Simulation summary

PBEsol on rescaled r²SCAN geometries run on Ir [Fm-3m], brittle cleavage along a (111) sheet of In solutes occupying Ir lattice sites, In coverage 3.91 atoms nm⁻² or 1 per 4 primitive 1×1 cells, no net cell charge, cleavage through a 2.22 Å interlayer gap (remark: the same calculation in r2SCAN missed its lab check) finished: change in the relaxed work of separation per In atom (its segregation energy from the crystal to the new surface, negative if it embrittles) = -1.63 eV, relative change in the relaxed work of separation (from the pure crystal's) = -19.3 %